DFT results

Compound, Symmetry, Functional, Remark, Energy of mixing from Cd2ZnS2Te and Cd2ZnSe2Te in the P3m1 structure [meV/atom]
Cd₂ZnSeSTe, Cm, DFT-r2SCAN, doubtful: it includes the strain energy of another functional's geometry, 0.657